DFT results

Within r²SCAN, Zr at the Ti position (12-fold site) in Ti$_{3}$B$_{2}$ [P4/mbm, tetragonal] (1 in 18) is found to have a density of states within about 0.4 eV of the Fermi level of 0.905 states/eV per atom.

Within BEEF-vdW, a neutral missing vanadium atom (6-fold site) in V$_{3}$GaC$_{2}$ [P6$_{3}$/mmc, hexagonal] (48-atom cell) is found to have a density of states within about 0.4 eV of the Fermi level of 0.553 states/eV per atom.

Within r²SCAN+D3(BJ), BaCuO$_{2}$ [P3$_{1}$21, trigonal] is found to have a density of states within about 0.4 eV of the Fermi level of 0.514 states/eV per atom.

Within WC, In at the Zn position in UNi$_{4}$Zn [F$\bar{4}$3m, cubic] (1 in 4) is found to have a density of states within about 0.4 eV of the Fermi level of 1.518 states/eV per atom.

Ca$_{3}$Ag$_{2}$Ge$_{4}$ [C2/m, monoclinic] was studied in r²SCAN (remark: doubtful: the k-mesh, or the interpolation on it, may be too coarse), where its density of states within about 0.4 eV of the Fermi level equals 0.344 states/eV per atom.

cubic perovskite BaNbO$_{3}$ [Pm$\bar{3}$m, cubic] was studied in PBEsol+SOC, where its density of states within about 0.4 eV of the Fermi level equals 0.249 states/eV per atom.

A neutral missing Rh atom in La$_{2}$Rh$_{3}$Zn [R$\bar{3}$m, rhombohedral] (24-atom cell) was studied in HSE06, where its density of states within about 0.4 eV of the Fermi level equals 0.379 states/eV per atom.

Within AM05, Ba$_{8}$Sr$_{6}$Ir [R$\bar{3}$, rhombohedral] is found to have a density of states within about 0.4 eV of the Fermi level of 1.338 states/eV per atom.